Simulation summary

Within LDA on r2SCAN+rVV10 geometries, Sc substituting for Al paired with an N vacancy at the 180° domain wall on (10-10) in wurtzite AlN (zigzag IDB*, defect charge +1 e, positions (0.333, 0.667, 0) and (-0.333, 0.333, 0) in fractions of the non-polar parent unit cell, 1 defect/93 Å² of domain wall, wall constrained to stay flat while moving) (remark: not checked against measurements) is found to have an intrinsic domain-wall motion barrier (no defect) for the same wall area of 2.976 eV.
the formation of 2 O* from O2* on the Si-terminated (112) facet of tetragonal MoSi2 initially covered by 7.3 O adatoms per nm² (A = 1.24 nm²) was studied in RPBE//rev-vdW-DF2 (remark: not checked against measurements; the surface itself rearranges; the layer rearranges into a lower form than its reference; an adsorbed state may be short-lived; it may split as it lands; the layer has a lower arrangement that the search missed; may include a further rebuilding of the surface), where its reaction energy with each species adsorbed separately equals -5.59 eV.
The reaction O-H* + AlEt3 → O-AlEt2* + C2H6 (AlEt3 = triethylaluminium) at a full inhibitor layer of (dimethylamino)trimethylsilane (bound by SiMe3(NMe2) + H* → SiC3H9* + C2H7N; 0.7 per nm²) on methylated amorphous SiO2 (a model of SiOCH), with 2.8 Si-CH3 and 1.4 OH per nm² (1.45 nm² cell) was studied in rev-vdW-DF2//r2SCAN+rVV10 (remark: not checked against measurements; one patch of a glass that a learned potential made; the slab may have a lower form), where its TS energy relative to separated reactants equals 0.57 eV, its activation barrier relative to the adsorbed state equals 1.23 eV, its TS energy on the inhibited surface relative to that on the uninhibited surface, each at its best site equals 1.25 eV, its ΔE, separated reactants → adsorbed products equals -1.57 eV and its reaction energy to the fully separated products, referenced to the separated reactants equals -1.27 eV.
Within PBEsol on r2SCAN geometries, Cl on O's site (2.1 Å into the monoclinic HfO2(010) from the electrode's outer plane; nearest its centre are Cl at 0.0 Å, W at 2.6 Å and W at 2.6 Å) in a stack of monoclinic HfO2(010) between W(110) electrodes with 5.6 more O per nm² (remark: atoms' shifts narrowly missed their lab check; one small model of the interface; includes a wider rearrangement of the stack; atoms move off their sites) is found to have an initial-state W 4f core-level shift (CLS) in binding energy due to the defect for a single atom at 2.6 Å from its centre (lower in value of 2 inequivalent sites there) of -0.48 eV, a change in W 4f binding energy on introducing the defect (initial-state model, single atom, higher in value of 2 kinds of site 2.6 Å from the defect centre) of -0.01 eV, a change in initial-state Hf 4f binding energy caused by the defect at one atom 2.7 Å from its centre of 0.21 eV, an initial-state O 1s core-level shift (CLS) in binding energy due to the defect for a single atom at 2.8 Å from its centre (lower in value of 2 inequivalent sites there) of -0.63 eV, a change in O 1s binding energy on introducing the defect (initial-state model, single atom, higher in value of 2 kinds of site 2.8 Å from the defect centre) of -0.16 eV and a change in initial-state Hf 4f binding energy caused by the defect at one atom 3.0 Å from its centre of 0.48 eV.